First-principles data

Task: estimate the LDA on r²SCAN+rVV10 geometries result for a shorted MIM capacitor with a wurtzite Al₀.₆₇Sc₀.₃₃N(0001) dielectric and Pt(111) electrodes (8 cation planes thick, ordered alloy with zigzag chains of the rarer cation, at -2% biaxial strain, fcc Pt strained to fit the film, abrupt single-domain model) (remark: the same calculation in r2SCAN+rVV10 missed its lab check; includes any change in the interface's bonding).
Answer: switching-induced shift of the electron injection barrier (P away from minus toward the electrode) -0.36 eV

Task: estimate the TASK on r²SCAN+rVV10 geometries result for a polar Pca2_1 Hf₀.₅Zr₀.₅O₂(001) slab between the (110) faces of two platinum electrodes shorted together (ferroelectric: ordered alloy, 8 cation layers, single domain, electrodes: FCC Pt strained to the ferroelectric, interfaces: abrupt, polarization reference: cubic fluorite) (remark: the same calculation in r2SCAN+rVV10 missed its lab check; the electrode is strained by up to 5.7%; an electrode reconstructed; includes any change in the interface's bonding).
Answer: switching-induced shift of the electron injection barrier (P away from minus toward the electrode) -0.52 eV

Q: What does PBEsol on r²SCAN+rVV10 geometries give for a shorted capacitor of polar (Pca21) ZrO2 (001) between Rh(111) electrodes (8 cation planes thick, fcc Rh strained to fit the film, abrupt single-domain model, polarization counted from cubic fluorite) (remark: the same calculation in r2SCAN+rVV10 missed its lab check; includes any change in the interface's bonding)?
A: The switching-induced shift of the electron injection barrier (P away from minus toward the electrode) is -0.34 eV.

Task: estimate the r²SCAN+rVV10 result for a short-circuited TiN(111)/Al₀.₆₇Sc₀.₃₃N(0001)/TiN(111) capacitor with a wurtzite film and Ti-terminated electrodes (16 cation layers thick, ordered alloy with minority cations in zigzag chains, rock-salt TiN strained to match the film, abrupt interfaces, single domain) (remark: this method missed its lab check; the electrode is strained by up to 5.6%; includes any change in the interface's bonding).
Answer: switching-induced shift of the electron injection barrier (P away from minus toward the electrode) -1.12 eV, change in electron barrier height on polarisation reversal (away from the electrode minus towards it, rescaled to a thick film) -1.07 eV and effective interfacial screening length -0.044 Å

Task: estimate the RPBE on r²SCAN+rVV10 geometries result for an MFM capacitor at V = 0 (film: Pca21 Hf₀.₅Zr₀.₅O₂ (001), both electrodes: ZrB₂ (0001) with B termination) (idealized single-domain stack with sharp interfaces, ordered alloy film of 8 cation planes, its in-plane lattice imposed on ZrB₂ (AlB₂ prototype), polarization taken as the change from cubic fluorite) (remark: the same calculation in r2SCAN+rVV10 missed its lab check; includes any change in the interface's bonding).
Answer: switching-induced shift of the electron injection barrier (P away from minus toward the electrode) -0.37 eV

Q: What does LDA on r²SCAN+rVV10 geometries give for the short-circuited VN/o-HfO₂/VN heterostructure (polar Pca2_1 phase, N-terminated electrodes, all layers (111)-oriented) (film thickness 6 cation planes, misfit strain taken up by rock-salt VN, sharp interfaces, no domain walls, P measured from cubic fluorite) (remark: the same calculation in r2SCAN+rVV10 missed its lab check; the electrode is strained by up to 7.3%; an electrode reconstructed; sensitive to the k-mesh; sensitive to spin; includes any change in the interface's bonding)?
A: The switching-induced shift of the electron injection barrier (P away from minus toward the electrode) is -0.19 eV.

Task: estimate the LDA on r²SCAN+rVV10 geometries result for a short-circuited IrAl(001)/Al₀.₆₇Sc₀.₃₃N(0001)/IrAl(001) capacitor with a wurtzite film and Ir-terminated electrodes (t = 8 cation layers, ordered zigzag chains of minority cations, IrAl (CsCl type) strained to film, monodomain, abrupt interfaces) (remark: the same calculation in r2SCAN+rVV10 missed its lab check; the electrode is strained by up to 5.7%; includes any change in the interface's bonding).
Answer: switching-induced shift of the electron injection barrier (P away from minus toward the electrode) 0.41 eV

Task: estimate the TASK on r²SCAN+rVV10 geometries result for a polar tetragonal (P4mm) BaTiO₃(001) slab between the (001) faces of two short-circuited rhodium electrodes (17 cation planes thick, ending in BaO, fcc Rh strained to fit the film, abrupt single-domain model) (remark: the same calculation in r2SCAN+rVV10 missed its lab check; includes any change in the interface's bonding).
Answer: switching-induced shift of the electron injection barrier (P away from minus toward the electrode) -0.36 eV

Task: estimate the PBEsol with a finer k-mesh on r²SCAN+rVV10 geometries result for a shorted capacitor of polar (Pca21) Hf0.5Zr0.5O2 (001) between Mo(110) electrodes (8 cation planes thick, ordered alloy, at +2% biaxial strain, bcc Mo strained to fit the film, abrupt single-domain model, polarization counted from cubic fluorite) (remark: the same calculation in r2SCAN+rVV10 missed its lab check; includes any change in the interface's bonding).
Answer: switching-induced shift of the electron injection barrier (P away from minus toward the electrode) 0.08 eV

Task: estimate the PBEsol with a finer k-mesh on r²SCAN+rVV10 geometries result for a shorted capacitor of polar (Pca21) Hf0.5Zr0.5O2 (001) between N-ended VN(111) electrodes (8 cation planes thick, ordered alloy, rock-salt VN strained to fit the film, abrupt single-domain model, polarization counted from cubic fluorite) (remark: the same calculation in r2SCAN+rVV10 missed its lab check; an electrode reconstructed; sensitive to spin; includes any change in the interface's bonding).
Answer: switching-induced shift of the electron injection barrier (P away from minus toward the electrode) -0.96 eV

Q: What does RPBE on r²SCAN+rVV10 geometries give for a shorted capacitor of tetragonal (P4mm) PbTiO3 (001) between Ag(001) electrodes (17 cation planes thick, ending in PbO, fcc Ag strained to fit the film, abrupt single-domain model) (remark: the same calculation in r2SCAN+rVV10 missed its lab check; the electrode is strained by up to 5.0%; sensitive to the k-mesh; a band edge is near the Fermi level in r2SCAN+rVV10, so carriers may spill into the film; includes any change in the interface's bonding)?
A: The switching-induced shift of the electron injection barrier (P away from minus toward the electrode) is 1.37 eV.

Q: What does r²SCAN+rVV10 give for a NiAl(110)/Pca2_1-ZrO₂(001)/NiAl(110) heterostructure under short-circuit boundary conditions (thickness 8 cation planes, CsCl-structured NiAl strained in plane to the ferroelectric, atomically sharp interfaces, monodomain, polarization with respect to the cubic fluorite phase) (remark: this method missed its lab check; the electrode is strained by up to 7.8%; an electrode reconstructed; includes any change in the interface's bonding)?
A: The switching-induced shift of the electron injection barrier (P away from minus toward the electrode) is 0.41 eV, the change in electron barrier height on polarisation reversal (away from the electrode minus towards it, rescaled to a thick film) is 0.43 eV and the effective interfacial screening length is 0.035 Å.

Task: estimate the PBEsol on r²SCAN+rVV10 geometries result for a TiC(001)/P4mm-KNbO₃(001)/TiC(001) capacitor under short-circuit boundary conditions (16 cation planes thick, ending in NbO2 below and KO above, rock-salt TiC strained to fit the film, abrupt single-domain model, at the top electrode) (remark: the same calculation in r2SCAN+rVV10 missed its lab check; the electrode is strained by up to 8.1%; sensitive to the k-mesh; carriers spilled into the film in r2SCAN+rVV10, so barriers and fields reflect a pinned band edge, not the interface; includes any change in the interface's bonding).
Answer: switching-induced shift of the electron injection barrier (P away from minus toward the electrode) 0.59 eV

Task: estimate the r²SCAN+rVV10 result for a polar tetragonal (P4mm) PbTiO₃(001) slab between the (001) faces of two short-circuited platinum electrodes (17 cation planes thick, ending in PbO, fcc Pt strained to fit the film, abrupt single-domain model) (remark: this method missed its lab check; includes any change in the interface's bonding).
Answer: switching-induced shift of the electron injection barrier (P away from minus toward the electrode) 0.40 eV, change in electron barrier height on polarisation reversal (away from the electrode minus towards it, rescaled to a thick film) 0.42 eV and effective interfacial screening length 0.020 Å

Q: What does PBEsol on r²SCAN+rVV10 geometries give for a short-circuited metal-ferroelectric-metal capacitor of P4mm PbZr₀.₅Ti₀.₅O₃(001) with NbO₂-terminated SrNbO₃(001) as the metal (17 cation planes thick, ending in PbO, ordered alloy, cubic perovskite SrNbO3 strained to fit the film, abrupt single-domain model) (remark: the same calculation in r2SCAN+rVV10 missed its lab check; sensitive to spin; carriers spilled into the film in r2SCAN+rVV10, so barriers and fields reflect a pinned band edge, not the interface; includes any change in the interface's bonding)?
A: The switching-induced shift of the electron injection barrier (P away from minus toward the electrode) is 0.44 eV.

Q: What does RPBE on r²SCAN+rVV10 geometries give for a shorted capacitor of tetragonal (P4mm) KNbO3 (001) between Rh(001) electrodes (17 cation planes thick, ending in KO, fcc Rh strained to fit the film, abrupt single-domain model) (remark: the same calculation in r2SCAN+rVV10 missed its lab check; a band edge is near the Fermi level in r2SCAN+rVV10, so carriers may spill into the film; includes any change in the interface's bonding)?
A: The switching-induced shift of the electron injection barrier (P away from minus toward the electrode) is 0.58 eV.

Q: What does TASK on r²SCAN+rVV10 geometries give for a short-circuited metal-ferroelectric-metal capacitor of P4mm BaTiO₃(001) with MoO₂-terminated SrMoO₃(001) as the metal (monodomain ferroelectric of 17 cation planes with BaO terminations, cubic-perovskite-type SrMoO₃ epitaxially strained to it, atomically sharp interfaces) (remark: the same calculation in r2SCAN+rVV10 missed its lab check; carriers spilled into the film in r2SCAN+rVV10, so barriers and fields reflect a pinned band edge, not the interface; includes any change in the interface's bonding)?
A: The switching-induced shift of the electron injection barrier (P away from minus toward the electrode) is 0.64 eV.

Task: estimate the PBEsol with a finer k-mesh on r²SCAN+rVV10 geometries result for a shorted capacitor of tetragonal (P4mm) BaTiO3 (001) between Al(001) electrodes (17 cation planes thick, ending in TiO2, fcc Al strained to fit the film, abrupt single-domain model) (remark: the same calculation in r2SCAN+rVV10 missed its lab check; carriers spilled into the film in r2SCAN+rVV10, so barriers and fields reflect a pinned band edge, not the interface; includes any change in the interface's bonding).
Answer: switching-induced shift of the electron injection barrier (P away from minus toward the electrode) 0.02 eV

Task: estimate the PBEsol with a finer k-mesh on r²SCAN+rVV10 geometries result for a short-circuited HfN(111)/Al₀.₆₇Sc₀.₃₃N(0001)/HfN(111) capacitor with a wurtzite film and Hf-terminated electrodes (8 cation layers thick, ordered alloy with minority cations in zigzag chains, rock-salt HfN strained to match the film, abrupt interfaces, single domain) (remark: the same calculation in r2SCAN+rVV10 missed its lab check; a band edge is near the Fermi level in r2SCAN+rVV10, so carriers may spill into the film; includes any change in the interface's bonding).
Answer: switching-induced shift of the electron injection barrier (P away from minus toward the electrode) 0.40 eV

Task: estimate the RPBE on r²SCAN+rVV10 geometries result for a shorted capacitor of wurtzite Al0.75Sc0.25N (0001) between N-ended TaN(111) electrodes (8 cation planes thick, ordered alloy with zigzag chains of the rarer cation, rock-salt TaN strained to fit the film, abrupt single-domain model) (remark: the same calculation in r2SCAN+rVV10 missed its lab check; an electrode reconstructed; includes any change in the interface's bonding).
Answer: switching-induced shift of the electron injection barrier (P away from minus toward the electrode) -0.39 eV

Q: What does PBEsol with a finer k-mesh on r²SCAN+rVV10 geometries give for a shorted capacitor of polar (Pca21) ZrO2 (001) between Pd(111) electrodes (8 cation planes thick, fcc Pd strained to fit the film, abrupt single-domain model, polarization counted from cubic fluorite) (remark: the same calculation in r2SCAN+rVV10 missed its lab check; the electrode is strained by up to 5.9%; includes any change in the interface's bonding)?
A: The switching-induced shift of the electron injection barrier (P away from minus toward the electrode) is -0.30 eV.

Q: What does RPBE on r²SCAN+rVV10 geometries give for a shorted MIM capacitor with a wurtzite AlN(0001) dielectric and Rh(110) electrodes (single-domain film of 8 cation layers, abrupt interfaces, fcc-Rh coherently strained to the film) (remark: the same calculation in r2SCAN+rVV10 missed its lab check; includes any change in the interface's bonding)?
A: The switching-induced shift of the electron injection barrier (P away from minus toward the electrode) is 0.96 eV.

Task: estimate the LDA on r²SCAN+rVV10 geometries result for a polar Pca2_1 Hf₀.₅Zr₀.₅O₂(001) slab between the (0001) faces of two ruthenium electrodes shorted together (thickness: 8 cation planes, alloy: ordered, electrodes: hcp Ru strained to the film, model: abrupt single-domain, P reference: cubic fluorite) (remark: the same calculation in r2SCAN+rVV10 missed its lab check; the electrode is strained by up to 5.9%; includes any change in the interface's bonding).
Answer: switching-induced shift of the electron injection barrier (P away from minus toward the electrode) -0.18 eV

Task: estimate the RPBE on r²SCAN+rVV10 geometries result for a short-circuited capacitor of tetragonal P4mm BaTiO₃(001) with Ni-terminated NiAl(001) electrodes (abrupt interfaces, CsCl-type NiAl strained to match a single-domain, TiO₂-terminated film of 17 cation planes) (remark: the same calculation in r2SCAN+rVV10 missed its lab check; carriers spilled into the film in r2SCAN+rVV10, so barriers and fields reflect a pinned band edge, not the interface; includes any change in the interface's bonding).
Answer: switching-induced shift of the electron injection barrier (P away from minus toward the electrode) 0.33 eV